Computed values

Formula	System	Functional	Remark	Segregation energy from an interstitial site in bulk MoSi2 (negative if bound) [eV]
O interstitial at the (112)[1-10] symmetric tilt GB in C11b MoSi2	most stable interstitial site that displaces no host atom, one solute atom per 0.82 nm²	r2SCAN meta-GGA	not checked against measurements	-1.81